Computed values

- ordered In0.75Ga0.25Sb [P-43m]: derived from HSE06, and from the study of doping limits (r2SCAN+rVV10, against HSE06's band edges) span between the two doping limits 1.63 eV
- CuIn2PSe2 [I-4m2]: derived from HSE06, and from the study of doping limits (r2SCAN, against HSE06's band edges) span between the two doping limits 0.63 eV
- InSiTe3 [P-31m]: derived from HSE06, and from the study of doping limits (r2SCAN+rVV10, against HSE06's band edges) span between the two doping limits 1.43 eV
- CdCu2GeS3Te [Cm]: derived from HSE06, and from the study of doping limits (r2SCAN, against HSE06's band edges) span between the two doping limits 0.61 eV
- CuAlSeS [I212121]: derived from HSE06, and from the study of doping limits (r2SCAN, against HSE06's band edges) span between the two doping limits 1.55 eV
- ordered CdGeAs0.5P1.5 [C2]: derived from HSE06, and from the study of doping limits (r2SCAN+rVV10, against HSE06's band edges) span between the two doping limits 1.55 eV
- Al2SiTe [I-42d]: derived from HSE06+D3, and from the study of doping limits (r2SCAN, against HSE06's band edges) span between the two doping limits 0.97 eV
- ordered InSb0.25P0.75 [Amm2]: derived from HSE06, and from the study of doping limits (r2SCAN+rVV10, against HSE06's band edges) span between the two doping limits 1.94 eV
- CsNdTe2 (cesium neodymium telluride) [R-3m]: derived from HSE06, and from the study of doping limits (r2SCAN+rVV10, against HSE06's band edges) span between the two doping limits 3.24 eV
- Cu2S2Se2SnZn [Fmm2]: derived from HSE06, and from the study of doping limits (r2SCAN, against HSE06's band edges) span between the two doping limits 0.47 eV
- BCuHg2S4 [I-4]: derived from HSE06, and from the study of doping limits (r2SCAN, against HSE06's band edges) span between the two doping limits 0.68 eV
- BaCu2GeS4 [P3_121]: derived from HSE06, and from the study of doping limits (r2SCAN, against HSE06's band edges) span between the two doping limits 1.18 eV
- chalcopyrite copper aluminium diselenide: derived from HSE06, and from the study of doping limits (r2SCAN+rVV10, against HSE06's band edges) span between the two doping limits 1.43 eV
- InAlSb2 [P-4m2]: derived from HSE06, and from the study of doping limits (r2SCAN+rVV10, against HSE06's band edges) span between the two doping limits 1.90 eV
- ordered CdSnAs1.5P0.5 [C2]: derived from HSE06, and from the study of doping limits (r2SCAN+rVV10, against HSE06's band edges) span between the two doping limits 1.18 eV
- CuZn2AlSe4 [I-42m]: derived from HSE06, and from the study of doping limits (r2SCAN+rVV10, against HSE06's band edges) span between the two doping limits 1.05 eV
- CuP2 (copper diphosphide) [P2_1/c]: derived from HSE06, and from the study of doping limits (r2SCAN, against HSE06's band edges) span between the two doping limits 2.18 eV
- Lu2MgSe4 (lutetium magnesium selenide) [Fd-3m]: derived from HSE06, and from the study of doping limits (r2SCAN+rVV10, against HSE06's band edges) span between the two doping limits 2.77 eV
- Ge2N3Na [Cmc2_1]: derived from HSE06, and from the study of doping limits (r2SCAN+rVV10, against HSE06's band edges) span between the two doping limits 3.41 eV
- CaSiO3 (monocalcium silicate) [I4/mcm]: derived from HSE06, and from the study of doping limits (r2SCAN, against HSE06's band edges) span between the two doping limits 3.35 eV
- ordered Hg0.25Zn0.75Se [Pmn2_1]: derived from HSE06, and from the study of doping limits (r2SCAN, against HSE06's band edges) span between the two doping limits 2.13 eV
- Cd4GeS6 (cadmium thiogermanate) [Cc]: derived from HSE06, and from the study of doping limits (r2SCAN, against HSE06's band edges) span between the two doping limits 1.70 eV
- Ag2BaS4Si [I222]: derived from HSE06, and from the study of doping limits (r2SCAN, against HSE06's band edges) span between the two doping limits 1.54 eV
- AsOYZn [P4/nmm]: derived from HSE06, and from the study of doping limits (r2SCAN, against HSE06's band edges) span between the two doping limits 1.47 eV
- corundum-type Mg4Ta2O9 [P-3c1]: derived from HSE06, and from the study of doping limits (r2SCAN, against HSE06's band edges) span between the two doping limits 3.83 eV
- AsPPt [P2_13]: derived from HSE06, and from the study of doping limits (r2SCAN, against HSE06's band edges) span between the two doping limits 3.10 eV
- Sr2CdWO6 [P21/c]: derived from HSE06, and from the study of doping limits (r2SCAN, against HSE06's band edges) span between the two doping limits 2.13 eV
- Ba3Mo2O9 (barium molybdenum oxide) [R-3c]: derived from HSE06, and from the study of doping limits (r2SCAN, against HSE06's band edges) span between the two doping limits 3.13 eV